DFT results

Ru₃V (No. 164) | r²SCAN (remark: the magnetic order is undecided) | maximum local magnetic moment 1.03 μB | saturation magnetization 0.00 T | absolute value of the spin polarization at EF 0.00 % | energy gain of the FM state over the most stable alternative spin configuration -4 meV per magnetic atom
HfGeO₄ (No. 88), element: O, temperature: 1200, vacancies: 2 | PET-MAD corrected by r2SCAN, by classical dynamics (remark: an upper limit) | log10 of the O tracer diffusion coefficient (or its upper bound) at 1200 K with 2% O vacancies, from MD with a DFT-corrected potential -8.17 cm²/s | base-10 logarithm of the partial ionic conductivity of oxygen at 1200 K with 2% of O sites unoccupied (value or upper bound) -2.23 log₁₀ of S/cm
Nb3Mo2Si3C (P63/mcm), (0001) surface | r²SCAN | surface energy 2.4 J/m^2
Cu₂Na₄Te₂S (No. 63) | HSE06 | theoretical Eg 3.0 eV
SnNi₅ (No. 12) | r²SCAN | calculated density 9.58 g/cm^3 | E_compound − E_competing phases 56 meV per atom | crystal binding energy relative to isolated atoms 4.45 eV/atom | N(EF) 1.05 per eV per atom
K₂ZnN₄ (No. 87) | r2SCAN+rVV10 | magnetization M 0.0 μB per atom
IrAl₅Ga₂O₁₂ (No. 2) | HSE06 | theoretical Eg 3.6 eV
Fe2Ga2S5 (P63/mmc) | r2SCAN+rVV10 | heat of formation -0.7 eV/atom
Ni₇Pr (No. 12) | r²SCAN | calculated density 8.74 g/cm^3 | E_compound − E_competing phases 66 meV per atom | N(EF) 0.93 per eV per atom
SnAgEr (No. 186) | r²SCAN | calculated density 9.40 g/cm^3 | E_compound − E_competing phases -89 meV per atom | N(EF) 0.12 per eV per atom
PbF₃ (No. 13) | HSE06+D3 | magnetization M 0.0 μB per atom
CdCu₂GeSe₃S (No. 8) | r2SCAN+rVV10 | bulk modulus B 70 GPa